Simulation summary

formula; space group; case; theory; mean outward shift of the defect site's first shell of neighbours [Å]; largest shift of a host atom [Å]
D022 Al3Zr; -; point defect v_Zr^{×}, 36-atom simulation cell; PBE; -0.053; 0.243
TaNbN2; P-6m2; neutral Ta-on-Nb antisite, 36-atom cell; PBE; -0.011; 0.012
ordered Mg0.2Zn0.8O; Cm, #8; point defect v_O^{×} (site 1 of 5), 30-atom simulation cell; r2SCAN; -0.210; 0.227
ordered Ga0.25In0.75Sb; Amm2, #38; point defect v_Ga^{×}, 32-atom simulation cell; PBEsol; -0.333; 0.416
ordered HfS0.5SeTe0.5; P3m1, #156; point defect Se_Te^{×}, 24-atom simulation cell; r²SCAN+D3(BJ); -0.038; 0.038
AlCu; R-3m, #166; point defect Al_Cu^{×}, 32-atom simulation cell; PBE; 0.024; 0.079
wurtzite ZnTe; P63mc; neutral Zn vacancy, under +1% of biaxial strain in the (0001) plane, 36-atom cell; PBE; -0.116; 0.177
ordered Cd0.75Zn0.25Te0.5Se0.5; Cmm2, #35; point defect v_Zn^{×}, 32-atom simulation cell; PBE; -0.117; 0.260
Al2CO; P-6m2, #187; point defect v_C^{×}, 32-atom simulation cell; r2SCAN; 0.016; 0.063
Al2Ga2GeO8; C2/m, #12; point defect Ge_Ga^{×}, 26-atom simulation cell; PBE; 0.029; 0.067
Si3Ti2Zr3; P63/mcm, #193; point defect v_Zr^{×}, 32-atom simulation cell; r2SCAN; -0.008; 0.051
Ga2InSb3; P3m1, #156; point defect v_Ga^{×} (site 2 of 2), 24-atom simulation cell; PBE; -0.272; 0.399
ordered W0.25Mo0.75SeTe; P3m1, #156; point defect W_Mo^{×} (site 3 of 3), 36-atom simulation cell; rVV10; 0.001; 0.004
ordered Mg0.25Zn0.75O; P3m1, #156; point defect v_O^{×} (site 4 of 4), 32-atom simulation cell; LDA; -0.188; 0.300
In2NP; R3m, #160; point defect v_P^{×}, 28-atom simulation cell; r2SCAN; -0.186; 0.390
BLi3S3; Pnma, #62; point defect v_S^{×} (site 2 of 2), 28-atom simulation cell; PBEsol; -0.177; 0.274
As5In6P; P1, #1; point defect P_As^{×} (site 1 of 5), 24-atom simulation cell; r2SCAN; -0.056; 0.071
MgZn2O3; Cm; neutral Zn vacancy (site 2 of 4), 24-atom cell; LDA; 0.143; 0.172
C2SiZr; P63mc, #186; point defect v_C^{×} (4-fold site), 32-atom simulation cell; PBEsol; -0.041; 0.092
ordered Ga1.5Al0.5NP; P3m1, #156; point defect v_N^{×} (next to 4 Ga), 32-atom simulation cell; PBEsol; -0.104; 0.616
PdSSe; P21/c, #14; point defect v_Se^{×}, 24-atom simulation cell; PBEsol; -0.181; 0.548
OsTa2V; Fm-3m, #225; point defect Va_Ta^{×}, 32-atom simulation cell; PBE; -0.033; 0.106
ordered Ge0.4Si0.6; Imm2, #44; point defect v_Si^{×} (site 1 of 6), 30-atom simulation cell; PBE; -0.168; 0.233
Sr2ZrTiO6; I4/m; neutral O vacancy (6-fold site), 30-atom cell; PBEsol; 0.060; 0.066
ordered Hf0.25Zr0.25Ti0.5Se2; Pm, #6; point defect v_Ti^{×} (site 1 of 2), 24-atom simulation cell; PBE; -0.120; 1.335
Mg10InAs; Amm2; neutral Mg vacancy (site 3 of 7), 36-atom cell; PBEsol; -0.050; 0.191
half-Heusler NiSnTi; F-43m, #216; point defect v_Sn^{×}, 24-atom simulation cell; PBEsol; -0.008; 0.019
ordered Ga0.5Al0.5P0.25As0.75; P1, #1; point defect v_Al^{×} (next to 4 As), 32-atom simulation cell; PBEsol; -0.303; 0.322
phoenicochroite (CrO5Pb2); -; point defect Cr_Pb^{×} (5-fold site), 32-atom simulation cell; r2SCAN; -0.068; 0.647
GeHf5N8; Pm, #6; point defect v_N^{×} (site 4 of 8), 28-atom simulation cell; PBEsol; 0.045; 0.132
PbSnSTe; R3m; neutral S vacancy, 28-atom cell; r2SCAN; -0.060; 0.090
O14Os3Sn15; Cm, #8; point defect v_Sn^{×} (site 5 of 11), 32-atom simulation cell; r2SCAN; 0.204; 0.439